Computed values

Crystal, Case, Functional, Remark, Result
gas-phase dissociation Fe(C2Me2)(CO)3⁺ → Fe(CO)3 + MeC≡CMe⁺, C2Me2: 2-butyne, ωB97M-V//ωB97X-D3(BJ), not checked against measurements; the double hybrid and the other functionals disagree; far from the other functionals; a ground state's spin is unsure, dissociation energy D_0 4.21 eV
underdense amorphous InGaZnO4 of density 5.53 g/cm³, "O atom (bonded to 2 In and 2 Zn; 3.62 Å from the defect) at an O vacancy holding one H (charge +1; as H on metal; the missing O was bonded to 1 Ga and 2 Zn; nearest metals Ga at 1.7 Å, Zn at 1.8 Å, Zn at 2.4 Å, Zn at 3.3 Å and Zn at 3.4 Å)", HSE06 on r2SCAN geometries, such values missed their lab check; a learned potential made the glass, ¹⁷O NMR quadrupolar coupling parameter C_Q 1.33 MHz